An O atom (bonded to 4 Zn; 2.92 Å from the defect) at interstitial H (charge -1; as a hydroxyl; nearest metals Zn at 2.3 Å, Zn at 2.4 Å, Zn at 2.6 Å, Ga at 2.6 Å and Zn at 2.6 Å) in amorphous Ga-Zn oxide (Ga:Zn = 1:5) was studied in r2SCAN (remark: not checked against measurements; a learned potential made the glass; metals trap two of the electrons, and in HSE06 such forms are almost never as stable as charge +1; includes a lasting rearrangement of the glass; without the cell's charged background, about 0.2 eV higher per unit of positive charge; with the core hole its sign may differ), where its initial-state O 1s binding energy relative to the average for oxygen in the defect-free film equals -0.15 eV and its initial-state O 1s core-level shift (CLS) from the same atom's binding energy in the pristine structure equals -0.01 eV.
An O atom (bonded to 2 In and 2 Zn; 2.99 Å from the defect) at an O vacancy (charge 0; the missing O was bonded to 3 In and 1 Zn; nearest metals Zn at 1.6 Å, In at 2.1 Å, In at 2.3 Å, In at 2.8 Å and In at 2.9 Å) in amorphous oxide with a metal composition of In:Ga:Zn = 5:1:6 was studied in r2SCAN (remark: not checked against measurements; a learned potential made the glass; with the core hole its sign may differ), where its initial-state O 1s binding energy relative to the average for oxygen in the defect-free film equals -0.33 eV and its initial-state O 1s core-level shift (CLS) from the same atom's binding energy in the pristine structure equals -0.18 eV.
Within r2SCAN, an O atom (bonded to 2 Ga and 1 Zn; 2.88 Å from the defect) at an O vacancy holding two H (charge 0; as two H on metals; the missing O was bonded to 1 In and 2 Ga; nearest metals In at 1.9 Å, Ga at 2.0 Å, Ga at 2.5 Å, Ga at 3.2 Å and Ga at 3.6 Å) in amorphous oxide with a metal composition of In:Ga:Zn = 2:3:1 (remark: not checked against measurements; a learned potential made the glass; includes a lasting rearrangement of the glass; with the core hole its sign may differ) is found to have an initial-state O 1s binding energy relative to the average for oxygen in the defect-free film of 0.46 eV and an initial-state O 1s core-level shift (CLS) from the same atom's binding energy in the pristine structure of 0.16 eV.
Within r2SCAN, an O atom (bonded to 1 In and 3 Zn; 2.90 Å from the defect) at interstitial H (charge +1; as a hydroxyl; nearest metals Zn at 2.4 Å, Zn at 2.5 Å, Zn at 2.7 Å, In at 2.8 Å and Zn at 3.0 Å) in indium zinc oxide (amorphous, 1 In per 3 Zn) (remark: not checked against measurements; a learned potential made the glass; without the cell's charged background, about 0.2 eV higher per unit of positive charge; with the core hole its sign may differ) is found to have an initial-state O 1s binding energy relative to the average for oxygen in the defect-free film of -0.21 eV and an initial-state O 1s core-level shift (CLS) from the same atom's binding energy in the pristine structure of 0.18 eV.
An O atom (bonded to 2 Ga and 2 Zn; 3.23 Å from the defect) at interstitial H (charge -1; as H on metal; nearest metals Zn at 1.7 Å, Zn at 1.7 Å, Zn at 3.2 Å, Ga at 3.3 Å and Ga at 3.3 Å) in gallium zinc oxide (amorphous, 1 Ga per 1 Zn) was studied in r2SCAN (remark: not checked against measurements; a learned potential made the glass; usually not the lowest form at this charge; without the cell's charged background, about 0.2 eV higher per unit of positive charge; with the core hole its sign may differ), where its initial-state O 1s binding energy relative to the average for oxygen in the defect-free film equals 0.41 eV and its initial-state O 1s core-level shift (CLS) from the same atom's binding energy in the pristine structure equals 0.05 eV.
Within r2SCAN, an O atom (bonded to 3 Ga; 2.67 Å from the defect) at an O vacancy (charge +2; the missing O was bonded to 3 Ga; nearest metals Ga at 2.1 Å, Ga at 2.5 Å, Ga at 2.8 Å, Ga at 3.1 Å and Ga at 3.2 Å) in indium gallium oxide (amorphous, 1 In per 5 Ga) (remark: not checked against measurements; a learned potential made the glass; without the cell's charged background, about 0.2 eV higher per unit of positive charge; with the core hole its sign may differ) is found to have an initial-state O 1s binding energy relative to the average for oxygen in the defect-free film of -0.14 eV and an initial-state O 1s core-level shift (CLS) from the same atom's binding energy in the pristine structure of 0.37 eV.
Within r2SCAN, an O atom (bonded to 2 In and 1 Ga; 1.71 Å from the defect) at interstitial H (charge +1; as a hydroxyl; nearest metals In at 2.4 Å, In at 2.6 Å, Ga at 3.0 Å, In at 3.1 Å and In at 3.3 Å) in amorphous oxide with a metal composition of In:Ga:Zn = 3:2:1 (remark: not checked against measurements; a learned potential made the glass; without the cell's charged background, about 0.2 eV higher per unit of positive charge; with the core hole its sign may differ) is found to have an initial-state O 1s binding energy relative to the average for oxygen in the defect-free film of -0.44 eV and an initial-state O 1s core-level shift (CLS) from the same atom's binding energy in the pristine structure of 0.20 eV.
Within r2SCAN, an O atom (bonded to 1 Ga and 3 Zn; 2.75 Å from the defect) at an O vacancy holding two H (charge 0; as two H on metals; the missing O was bonded to 2 Ga and 1 Zn; nearest metals Zn at 1.7 Å, Ga at 2.3 Å, Ga at 2.3 Å, Zn at 3.4 Å and Ga at 3.4 Å) in amorphous Ga-Zn oxide (Ga:Zn = 1:2) (remark: not checked against measurements; a learned potential made the glass; with the core hole its sign may differ) is found to have an initial-state O 1s binding energy relative to the average for oxygen in the defect-free film of -0.23 eV and an initial-state O 1s core-level shift (CLS) from the same atom's binding energy in the pristine structure of -0.13 eV.
Within r2SCAN, an O atom (bonded to 3 In; 2.89 Å from the defect) at interstitial H (charge -1; as H on metal; nearest metals Ga at 1.7 Å, Zn at 1.9 Å, Zn at 2.6 Å, Ga at 3.1 Å and Ga at 3.3 Å) in amorphous In-Ga-Zn oxide (In:Ga:Zn = 1:4:1) (remark: not checked against measurements; a learned potential made the glass; usually not the lowest form at this charge; without the cell's charged background, about 0.2 eV higher per unit of positive charge; with the core hole its sign may differ) is found to have an initial-state O 1s binding energy relative to the average for oxygen in the defect-free film of -0.71 eV and an initial-state O 1s core-level shift (CLS) from the same atom's binding energy in the pristine structure of -0.01 eV.
Within r2SCAN, an O atom (bonded to 1 In, 1 Ga and 1 Zn; 3.14 Å from the defect) at an O vacancy (charge +2; the missing O was bonded to 3 Ga; nearest metals Ga at 1.6 Å, Ga at 2.1 Å, Ga at 2.7 Å, Ga at 2.7 Å and In at 3.2 Å) in amorphous InGaZnO4 (cooled at 3 K/ps) (remark: not checked against measurements; a learned potential made the glass; includes a lasting rearrangement of the glass; without the cell's charged background, about 0.2 eV higher per unit of positive charge; with the core hole its sign may differ) is found to have an initial-state O 1s binding energy relative to the average for oxygen in the defect-free film of 0.01 eV and an initial-state O 1s core-level shift (CLS) from the same atom's binding energy in the pristine structure of -0.17 eV.
Within r2SCAN, an O atom (bonded to 2 In and 2 Zn; 3.89 Å from the defect) at an O vacancy holding one H (charge +1; as H on metal; the missing O was bonded to 1 In and 3 Zn; nearest metals Zn at 1.7 Å, In at 1.9 Å, Zn at 2.2 Å, Zn at 2.7 Å and In at 3.3 Å) in amorphous In-Zn oxide (In:Zn = 1:2) (remark: not checked against measurements; a learned potential made the glass; without the cell's charged background, about 0.2 eV higher per unit of positive charge; with the core hole its sign may differ) is found to have an initial-state O 1s binding energy relative to the average for oxygen in the defect-free film of 0.23 eV and an initial-state O 1s core-level shift (CLS) from the same atom's binding energy in the pristine structure of 0.12 eV.
Within r2SCAN, an O atom (bonded to 3 In and 1 Zn; 3.84 Å from the defect) at interstitial H (charge -1; as a hydroxyl; nearest metals Zn at 2.5 Å, Zn at 2.5 Å, In at 2.6 Å, In at 2.9 Å and In at 3.1 Å) in amorphous In-Zn oxide (In:Zn = 1:1) (remark: not checked against measurements; a learned potential made the glass; it may ionize in a larger cell; metals trap two of the electrons, and in HSE06 such forms are almost never as stable as charge +1; includes a lasting rearrangement of the glass; without the cell's charged background, about 0.2 eV higher per unit of positive charge; with the core hole its sign may differ) is found to have an initial-state O 1s binding energy relative to the average for oxygen in the defect-free film of 0.15 eV and an initial-state O 1s core-level shift (CLS) from the same atom's binding energy in the pristine structure of 0.08 eV.
An O atom (bonded to 3 Ga; 3.95 Å from the defect) at an O vacancy (charge 0; the missing O was bonded to 3 Ga; nearest metals Ga at 1.4 Å, Ga at 1.7 Å, Ga at 2.3 Å, Ga at 3.0 Å and Ga at 3.6 Å) in amorphous-phase Ga₂O₃ was studied in r2SCAN (remark: not checked against measurements; a learned potential made the glass; with the core hole its sign may differ), where its initial-state O 1s binding energy relative to the average for oxygen in the defect-free film equals 0.38 eV and its initial-state O 1s core-level shift (CLS) from the same atom's binding energy in the pristine structure equals 0.00 eV.
Within r2SCAN, an O atom (neighbours Zn at 2.06 Å (which has 4 O), In at 2.14 Å (6 O), In at 2.20 Å (5 O), In at 2.22 Å (5 O); 2.68 Å from the defect) at an O vacancy (charge +2; the missing O was bonded to 2 In and 2 Zn; nearest metals Zn at 2.2 Å, In at 2.5 Å, Zn at 2.6 Å, In at 2.7 Å and Zn at 3.6 Å) in amorphous In-Ga-Zn oxide (In:Ga:Zn = 3:1:1) (remark: not checked against measurements; a learned potential made the glass; without the cell's charged background, about 0.2 eV higher per unit of positive charge; with the core hole its sign may differ) is found to have an initial-state O 1s binding energy relative to the average for oxygen in the defect-free film of 0.68 eV and an initial-state O 1s core-level shift (CLS) from the same atom's binding energy in the pristine structure of 0.60 eV.
An O atom (bonded to 1 In and 2 Zn; 3.79 Å from the defect) at an O vacancy with one H 3.5 Å away (charge -1; as H on metal; the missing O was bonded to 1 In, 1 Ga and 1 Zn; the metals nearest to the vacant site are Zn at 1.7 Å, In at 1.9 Å, In at 2.4 Å, Zn at 3.3 Å and In at 3.4 Å) in amorphous In-Ga-Zn oxide (In:Ga:Zn = 2:1:2) was studied in r2SCAN (remark: not checked against measurements; a learned potential made the glass; it may ionize in a larger cell; metals trap two of the electrons, and in HSE06 such forms are almost never as stable as charge +1; without the cell's charged background, about 0.2 eV higher per unit of positive charge; with the core hole its sign may differ), where its initial-state O 1s binding energy relative to the average for oxygen in the defect-free film equals -0.23 eV and its initial-state O 1s core-level shift (CLS) from the same atom's binding energy in the pristine structure equals 0.04 eV.
An O atom (bonded to 1 In, 1 Ga and 2 Zn; 3.71 Å from the defect) at interstitial H (charge +1; as a hydroxyl; nearest metals Zn at 2.4 Å, Zn at 2.5 Å, In at 2.5 Å, Ga at 2.7 Å and In at 2.7 Å) in amorphous oxide with a metal composition of In:Ga:Zn = 2:1:3 was studied in r2SCAN (remark: not checked against measurements; a learned potential made the glass; includes a lasting rearrangement of the glass; without the cell's charged background, about 0.2 eV higher per unit of positive charge; with the core hole its sign may differ), where its initial-state O 1s binding energy relative to the average for oxygen in the defect-free film equals 0.23 eV and its initial-state O 1s core-level shift (CLS) from the same atom's binding energy in the pristine structure equals 0.01 eV.
Within r2SCAN, an O atom (bonded to 1 In, 1 Ga and 2 Zn; 2.81 Å from the defect) at an O vacancy holding one H (charge +1; as H on metal; the missing O was bonded to 2 In and 1 Ga; nearest metals Ga at 1.9 Å, In at 2.3 Å, In at 2.3 Å, Zn at 3.0 Å and In at 3.7 Å) in amorphous oxide with a metal composition of In:Ga:Zn = 1:2:1 (remark: not checked against measurements; a learned potential made the glass; without the cell's charged background, about 0.2 eV higher per unit of positive charge; with the core hole its sign may differ) is found to have an initial-state O 1s binding energy relative to the average for oxygen in the defect-free film of 0.75 eV and an initial-state O 1s core-level shift (CLS) from the same atom's binding energy in the pristine structure of 0.31 eV.
Within r2SCAN, an O atom (bonded to 1 In and 2 Ga; 2.68 Å from the defect) at interstitial H (charge -1; as H on metal; nearest metals Ga at 1.6 Å, Ga at 2.2 Å, Ga at 2.6 Å, In at 2.8 Å and Ga at 3.1 Å) in indium gallium oxide (amorphous, 1 In per 2 Ga) (remark: not checked against measurements; a learned potential made the glass; usually not the lowest form at this charge; without the cell's charged background, about 0.2 eV higher per unit of positive charge; with the core hole its sign may differ) is found to have an initial-state O 1s binding energy relative to the average for oxygen in the defect-free film of -0.16 eV and an initial-state O 1s core-level shift (CLS) from the same atom's binding energy in the pristine structure of 0.09 eV.
Within r2SCAN, an O atom (bonded to 2 In and 2 Ga; 2.66 Å from the defect) at interstitial H (charge -1; as a hydroxyl; nearest metals Zn at 2.4 Å, In at 2.6 Å, In at 2.7 Å, In at 3.0 Å and In at 3.3 Å) in amorphous In-Ga-Zn oxide (In:Ga:Zn = 4:1:1) (remark: not checked against measurements; a learned potential made the glass; metals trap two of the electrons, and in HSE06 such forms are almost never as stable as charge +1; includes a lasting rearrangement of the glass; without the cell's charged background, about 0.2 eV higher per unit of positive charge; with the core hole its sign may differ) is found to have an initial-state O 1s binding energy relative to the average for oxygen in the defect-free film of -0.13 eV and an initial-state O 1s core-level shift (CLS) from the same atom's binding energy in the pristine structure of -0.06 eV.
Within r2SCAN, an O atom (bonded to 1 Ga and 3 Zn; 3.09 Å from the defect) at an O vacancy (charge +2; the missing O was bonded to 4 Zn; nearest metals Zn at 2.1 Å, Zn at 2.6 Å, Zn at 2.8 Å, Zn at 2.9 Å and Ga at 3.5 Å) in amorphous oxide with a metal composition of In:Ga:Zn = 1:3:6 (remark: not checked against measurements; a learned potential made the glass; without the cell's charged background, about 0.2 eV higher per unit of positive charge; with the core hole its sign may differ) is found to have an initial-state O 1s binding energy relative to the average for oxygen in the defect-free film of -0.09 eV and an initial-state O 1s core-level shift (CLS) from the same atom's binding energy in the pristine structure of 0.35 eV.
Within r2SCAN, an O atom (bonded to 3 Ga; 3.21 Å from the defect) at interstitial H (charge -1; as a hydroxyl; nearest metals Ga at 2.3 Å, Ga at 2.3 Å, Zn at 3.0 Å, Ga at 3.0 Å and Ga at 3.1 Å) in gallium zinc oxide (amorphous, 5 Ga per 1 Zn) (remark: not checked against measurements; a learned potential made the glass; the structure isn't a minimum in HSE06; metals trap two of the electrons; without the cell's charged background, about 0.2 eV higher per unit of positive charge; with the core hole its sign may differ) is found to have an initial-state O 1s binding energy relative to the average for oxygen in the defect-free film of -0.16 eV and an initial-state O 1s core-level shift (CLS) from the same atom's binding energy in the pristine structure of -0.09 eV.
Within r2SCAN, an O atom (bonded to 3 In and 1 Zn; 3.68 Å from the defect) at an O vacancy holding one H (charge -1; as H on metal; the missing O was bonded to 3 In and 1 Zn; nearest metals In at 2.0 Å, In at 2.0 Å, Zn at 2.3 Å, In at 2.5 Å and In at 3.7 Å) in amorphous oxide with a metal composition of In:Ga:Zn = 5:1:3 (remark: not checked against measurements; a learned potential made the glass; it may ionize in a larger cell; metals trap two of the electrons, and in HSE06 such forms are almost never as stable as charge +1; without the cell's charged background, about 0.2 eV higher per unit of positive charge; with the core hole its sign may differ) is found to have an initial-state O 1s binding energy relative to the average for oxygen in the defect-free film of -0.04 eV and an initial-state O 1s core-level shift (CLS) from the same atom's binding energy in the pristine structure of -0.23 eV.
Within r2SCAN, an O atom (bonded to 3 In and 1 Zn; 3.63 Å from the defect) at an O vacancy (charge +2; the missing O was bonded to 3 In and 1 Zn; nearest metals In at 2.2 Å, In at 2.3 Å, Zn at 2.7 Å, In at 2.7 Å and In at 3.4 Å) in amorphous In-Zn oxide (In:Zn = 5:1) (remark: not checked against measurements; a learned potential made the glass; without the cell's charged background, about 0.2 eV higher per unit of positive charge; with the core hole its sign may differ) is found to have an initial-state O 1s binding energy relative to the average for oxygen in the defect-free film of -0.03 eV and an initial-state O 1s core-level shift (CLS) from the same atom's binding energy in the pristine structure of 0.03 eV.
An O atom (bonded to 4 In; 3.54 Å from the defect) at interstitial H (charge +1; as a hydroxyl; nearest metals In at 2.4 Å, In at 2.4 Å, In at 2.7 Å, Ga at 2.7 Å and Ga at 2.9 Å) in amorphous In-Ga oxide (In:Ga = 2:1) was studied in r2SCAN (remark: not checked against measurements; a learned potential made the glass; without the cell's charged background, about 0.2 eV higher per unit of positive charge; with the core hole its sign may differ), where its initial-state O 1s binding energy relative to the average for oxygen in the defect-free film equals 0.28 eV and its initial-state O 1s core-level shift (CLS) from the same atom's binding energy in the pristine structure equals 0.07 eV.